DFT results

Compound & System & Functional & Remark & Result \\
\hline
amorphous In-Ga-Zn oxide (In:Ga:Zn = 3:1:1) & O atom (of a hydroxyl; neighbours Ga at 1.96 Å (which has 6 O), In at 2.14 Å (5 O); H at 0.981 Å; 0.98 Å from the defect) at an O vacancy holding two H (charge +2; as one H on metal and a hydroxyl; the missing O was bonded to 2 In and 1 Ga; nearest metals Ga at 1.7 Å, In at 2.3 Å, In at 2.9 Å, In at 3.3 Å and Zn at 3.4 Å) & r²SCAN & such values missed their lab check; a learned potential made the glass; includes a lasting rearrangement of the glass & ¹⁷O quadrupole coupling constant (C_Q) 6.42 MHz; electric field gradient asymmetry parameter 0.68 \\
amorphous In-Ga oxide (In:Ga = 3:1) & O atom (bonded to 2 In and 2 Ga; 3.68 Å from the defect) at an O vacancy holding two H (charge +2; as one H on metal and a hydroxyl; the missing O was bonded to 2 In and 2 Ga; nearest metals Ga at 1.8 Å, In at 2.4 Å, Ga at 2.4 Å, In at 2.4 Å and Ga at 3.4 Å) & r²SCAN & such values missed their lab check; a learned potential made the glass & ¹⁷O quadrupole coupling constant (C_Q) 3.33 MHz; electric field gradient asymmetry parameter 0.19 \\
a-InGaO (In:Ga = 1:2) & O atom (bonded to 2 In and 1 Ga at 1.81 to 2.35 Å), defect-free, quenched sample 7 & HSE06 on r2SCAN geometries & such values missed their lab check; a learned potential made the glass; the sign means little, as η is near 1 & ¹⁷O quadrupole coupling constant (C_Q) 4.80 MHz \\
Ga₂O₃ (amorphous) & O atom (bonded to 4 Ga; 3.79 Å from the defect) at interstitial H (charge -1; as H on metal; nearest metals Ga at 1.7 Å, Ga at 1.9 Å, Ga at 2.8 Å, Ga at 3.2 Å and Ga at 3.3 Å) & r²SCAN & such values missed their lab check; a learned potential made the glass; usually not the lowest form at this charge & ¹⁷O quadrupole coupling constant (C_Q) -2.25 MHz; electric field gradient asymmetry parameter 0.78 \\
a-InZnO (In:Zn = 1:5) & O atom (neighbours Zn at 1.91 Å (which has 4 O), In at 2.11 Å (5 O), In at 2.14 Å (5 O); 2.6 Å from the defect) at an O vacancy holding two H (charge 0; as two H on metals; the missing O was bonded to 4 Zn; nearest metals Zn at 1.7 Å, Zn at 2.0 Å, Zn at 2.1 Å, Zn at 2.6 Å and In at 3.1 Å) & LAK on r2SCAN geometries & such values missed their lab check; a learned potential made the glass & ¹⁷O quadrupole coupling constant (C_Q) 3.40 MHz; electric field gradient asymmetry parameter 0.47 \\
a-InGaO (In:Ga = 1:5) & O atom (bonded to 3 Ga at 1.89 to 1.94 Å), defect-free, quenched sample 5 & r²SCAN & such values missed their lab check; a learned potential made the glass & ¹⁷O quadrupole coupling constant (C_Q) 3.84 MHz; electric field gradient asymmetry parameter 0.44 \\
amorphous phase of In-Ga-Zn-O with 1:2:1 cation stoichiometry & O atom (bonded to 1 In and 3 Ga; 3.21 Å from the defect) at interstitial H (charge -1; as a hydroxyl; nearest metals Ga at 2.5 Å, Ga at 2.5 Å, Ga at 2.8 Å, In at 2.8 Å and In at 3.0 Å) & LAK on r2SCAN geometries & such values missed their lab check; a learned potential made the glass; it may ionize in a larger cell; metals trap two of the electrons, and in HSE06 such forms are almost never as stable as charge +1; includes a lasting rearrangement of the glass & ¹⁷O quadrupole coupling constant (C_Q) 2.85 MHz \\
amorphous In-Ga oxide (In:Ga = 2:1) & O atom (bonded to 1 In and 3 Ga; to 1 In and 2 Ga without the defect; 3.77 Å from the defect) at an O vacancy (charge +2; the missing O was bonded to 2 In and 2 Ga; nearest metals In at 1.8 Å, Ga at 2.1 Å, In at 2.2 Å, Ga at 2.6 Å and Ga at 3.4 Å) & r²SCAN & such values missed their lab check; a learned potential made the glass; includes a lasting rearrangement of the glass & ¹⁷O quadrupole coupling constant (C_Q) 2.87 MHz; electric field gradient asymmetry parameter 0.60 \\
a-GaZnO (Ga:Zn = 2:1) & O atom (bonded to 1 Ga and 2 Zn at 1.81 to 1.89 Å), defect-free, quenched sample 6 & HSE06 on r2SCAN geometries & such values missed their lab check; a learned potential made the glass & ¹⁷O quadrupole coupling constant (C_Q) 3.98 MHz \\
amorphous phase of In-Ga-Zn-O with 5:1:3 cation stoichiometry & O atom (bonded to 1 In, 1 Ga and 2 Zn; 3.30 Å from the defect) at an O vacancy with one H 2.5 Å away (charge -1; as H on metal; the missing O was bonded to 2 In, 1 Ga and 1 Zn; the metals nearest to the vacant site are In at 1.8 Å, In at 1.9 Å, In at 2.7 Å, In at 3.3 Å and Ga at 3.6 Å) & HSE06 on r2SCAN geometries & such values missed their lab check; a learned potential made the glass; it may ionize in a larger cell; metals trap two of the electrons, and in HSE06 such forms are almost never as stable as charge +1 & ¹⁷O quadrupole coupling constant (C_Q) 2.40 MHz \\
a-InZnO (In:Zn = 2:1) & O atom (bonded to 3 In and 1 Zn; 2.68 Å from the defect) at an O vacancy (charge +2; the missing O was bonded to 4 In; nearest metals In at 2.4 Å, In at 2.5 Å, In at 2.5 Å, In at 2.7 Å and Zn at 3.5 Å) & r²SCAN & such values missed their lab check; a learned potential made the glass & ¹⁷O quadrupole coupling constant (C_Q) 3.43 MHz; electric field gradient asymmetry parameter 0.60 \\
amorphous In2O3 & O atom (bonded to 4 In; 3.39 Å from the defect) at an O vacancy with one H 2.6 Å away (charge -1; as H on metal; the missing O was bonded to 4 In; the metals nearest to the vacant site are In at 1.8 Å, In at 2.1 Å, In at 2.3 Å, In at 3.0 Å and In at 3.9 Å) & LAK on r2SCAN geometries & such values missed their lab check; a learned potential made the glass; it may ionize in a larger cell; metals trap two of the electrons, and in HSE06 such forms are almost never as stable as charge +1 & ¹⁷O quadrupole coupling constant (C_Q) 2.40 MHz \\